Computed values

[DFT (r2SCAN)] WTeO6 (space group #74): net magnetic moment = 0.00 μB per atom
[r²SCAN+U] Eu2MoO4 (space group #61) (remark: the magnetic order is undecided): net magnetic moment = 0.00 μB per atom
[r²SCAN+rVV10] Sn2WO4 (space group Pbcn): net magnetic moment = 0.00 μB per atom
[DFT (r2SCAN)] Mn3Pb (space group #63): net magnetic moment = 1.03 μB per atom